Task: estimate the rev-vdW-DF2 result for CH2C(OH)CHCO on Rh(111) (remark: this method missed its lab check on binding energies).
Answer: harmonic free energy of adsorption at 10 Pa (200 °C) -1.55 eV, harmonic free energy of adsorption at 10 Pa (300 °C) -1.23 eV and harmonic free energy of adsorption at 10 Pa (400 °C) -0.92 eV

Task: estimate the RPBE//r2SCAN+rVV10 result for the reaction SiH2* → SiH* + H* (decomposition of an adsorbed fragment; the group's H moves to a surface Si atom that is two bonds from its site) bridging the two atoms of one dimer (Si and Si) on otherwise clean Si(001)-2×1, strained by −3.0% in its plane (2.22 nm² cell) (remark: r2SCAN+rVV10 missed its lab check on barriers; the path was followed in a higher electronic state).
Answer: activation barrier 1.03 eV and reverse barrier 0.75 eV

Task: estimate the ωB97M-V/C-PCM//B3LYP-D4 with no outer waters and a literature proton hydration energy result for the formation of [SeO3]²⁻(aq) and H⁺(aq) from [SeO2(OH)]⁻(aq) (remark: the same calculation in ωB97M-V/SMD missed its lab check).
Answer: pKa at 25 °C 19.6

Q: What does DD-RSH-CAM give for carbon incorporated on the oxygen sublattice in α-Al2O3?
A: The distance from the C atom to its nearest neighbour, O (charge +4) is 1.30 Å, the displacement of the C atom from the lattice site (charge +4) is 1.42 Å, the distance from the C atom to its nearest neighbour, Al (charge 0) is 1.94 Å, the displacement of the C atom from the lattice site (charge 0) is 0.11 Å, the distance from the C atom to its nearest neighbour, Al (charge -1) is 1.89 Å and the displacement of the C atom from the lattice site (charge -1) is 0.03 Å.

Task: estimate the optB88-vdW//rev-vdW-DF2 result for c-[C(CH2CH3)(SiCl2)CHCHCHCH] adsorbed on NiSi2(111) with Si termination (remark: the same calculation in rev-vdW-DF2 missed its lab check).
Answer: formation energy (against CH4(g), SiH4(g), HCl(g) and H2(g)) 3.92 eV

Q: What does HSE06 + transition-state theory with a kT/h prefactor give for missing N atom near the interface of an Al2O3 film on Al0.25Ga0.75N(0001) (1.5 Å into the Al0.25Ga0.75N from interface 1, the Ga face, (0001), of Al0.25Ga0.75N against Al2O3, total charge +2, reaction: H in the N vacancy → the vacancy + H on a nearby anion) (remark: one path at one site in one model; not checked against measurements)?
A: The log10 of the zero-point-corrected forward rate per second (at 125 °C) is -9.6 and the log10 of the zero-point-corrected forward rate per second (at 400 °C) is -0.2.

Q: What does RPBE//r2SCAN+rVV10 give for the reaction HfCp(NMe2)3 → Hf(C5H5)(NMe2)2* + NMe2* (dissociative adsorption) on clean monoclinic HfO2(-111) (1.31 nm² supercell) (remark: r2SCAN+rVV10 missed its lab check on barriers; a higher saddle may lie on the way; a more strongly bound state lies off this path; the saddle covers only a later part of the step; the saddle may be that of another motion)?
A: The activation barrier (from the adsorbed state) is 0.10 eV and the overall barrier (largest rise from any state to a later one) is 1.15 eV.

Task: estimate the HSE06 on r2SCAN geometries result for an O atom (bonded to 2 In and 1 Ga at 1.87 to 2.12 Å) in amorphous multicomponent oxide with In, Ga and Zn cations in a mole ratio of 4:1:1 (pristine, quenched model 3) (remark: such values missed their lab check; a learned potential made the glass).
Answer: quadrupole coupling C_Q of ¹⁷O 5.65 MHz